First-principles data

Task: estimate the LAK on r²SCAN geometries result for a Ga atom (bonded to 4 O at 1.82 to 1.86 Å) (the 3rd highest in coupling of 3 such) in amorphous Ga-Zn oxide (Ga:Zn = 5:1) (defect-free, quenched sample 3) (remark: such values missed their lab check; a learned potential made the glass).
Answer: NQCC C_Q for Ga-71 -10.6 MHz

Q: What does DFT (r2SCAN) give for a Ga atom (bonded to 4 O; 3.81 Å from the defect) at an O vacancy with one H 3.1 Å away (charge -1; as H on metal; the missing O was bonded to 3 Ga; the metals nearest to the vacant site are Ga at 1.6 Å, Ga at 2.3 Å, Ga at 2.6 Å, Ga at 3.0 Å and Zn at 3.2 Å) in amorphous In-Ga-Zn oxide (In:Ga:Zn = 1:4:1) (remark: such values missed their lab check; a learned potential made the glass; it may ionize in a larger cell; metals trap two of the electrons, and in HSE06 such forms are almost never as stable as charge +1; includes a lasting rearrangement of the glass)?
A: The NQCC C_Q for Ga-71 is 36.0 MHz and the EFG tensor asymmetry is 0.27.

Task: estimate the DFT (r2SCAN) result for a Ga atom (neighbours O at 1.83, 1.86, 1.88 and 1.91 Å; nearest metal Ga at 2.84 Å; 2.13 Å from the defect) at an O vacancy (charge +2; the missing O was bonded to 1 Ga and 2 Zn; nearest metals Zn at 2.1 Å, Ga at 2.1 Å, Zn at 2.9 Å, In at 2.9 Å and Ga at 3.1 Å) in amorphous InGaZnO4 (cooled at 3 K/ps) (remark: such values missed their lab check; a learned potential made the glass; includes a lasting rearrangement of the glass).
Answer: NQCC C_Q for Ga-71 30.2 MHz and EFG tensor asymmetry 0.42

Q: What does HSE06 on r²SCAN geometries give for a Ga atom (bonded to 4 O; to 5 O without the defect; 3.51 Å from the defect) at interstitial H (charge -1; as a hydroxyl; nearest metals Zn at 2.5 Å, In at 2.6 Å, In at 2.8 Å, In at 2.9 Å and In at 3.3 Å) in amorphous In-Ga-Zn oxide (In:Ga:Zn = 10:1:1) (remark: such values missed their lab check; a learned potential made the glass; it may ionize in a larger cell; metals trap two of the electrons, and in HSE06 such forms are almost never as stable as charge +1)?
A: The NQCC C_Q for Ga-71 is -17.3 MHz.

Q: What does DFT (r2SCAN) give for a Ga atom (bonded to 4 O; 2.41 Å from the defect) at interstitial H (charge -1; as a hydroxyl; nearest metals Ga at 2.4 Å, Zn at 2.4 Å, In at 2.7 Å, Ga at 3.0 Å and Ga at 3.0 Å) in amorphous indium gallium zinc oxide with an atomic ratio of In:Ga:Zn = 1:3:2 (remark: such values missed their lab check; a learned potential made the glass; metals trap two of the electrons, and in HSE06 such forms are almost never as stable as charge +1)?
A: The NQCC C_Q for Ga-71 is 14.0 MHz and the EFG tensor asymmetry is 0.45.

Task: estimate the r²SCAN with semicore states result for a Ga atom (bonded to 5 O at 1.82 to 2.13 Å) in indium gallium oxide (amorphous, 2 In per 1 Ga) (defect-free, melt-quenched sample 8) (remark: such values missed their lab check; a learned potential made the glass).
Answer: NQCC C_Q for Ga-71 -24.6 MHz

Q: What does LAK on r²SCAN geometries give for a Ga atom (bonded to 5 O; 3.82 Å from the defect) at an O vacancy with one H 3.4 Å away (charge -1; as H on metal; the missing O was bonded to 1 Ga and 2 Zn; the metals nearest to the vacant site are Zn at 1.6 Å, Zn at 1.7 Å, Zn at 2.1 Å, Zn at 2.2 Å and Zn at 3.3 Å) in amorphous indium gallium zinc oxide with an atomic ratio of In:Ga:Zn = 1:1:4 (remark: such values missed their lab check; a learned potential made the glass; it may ionize in a larger cell; metals trap two of the electrons, and in HSE06 such forms are almost never as stable as charge +1; includes a lasting rearrangement of the glass)?
A: The NQCC C_Q for Ga-71 is 11.2 MHz.

Task: estimate the DFT (r2SCAN) result for a Ga atom (bonded to 4 O; 3.98 Å from the defect) at interstitial H (charge +1; as a hydroxyl; nearest metals Ga at 2.4 Å, Zn at 2.5 Å, Ga at 2.5 Å, Ga at 2.6 Å and Zn at 3.3 Å) in gallium zinc oxide (amorphous, 2 Ga per 1 Zn) (remark: such values missed their lab check; a learned potential made the glass).
Answer: NQCC C_Q for Ga-71 -14.9 MHz and EFG tensor asymmetry 0.63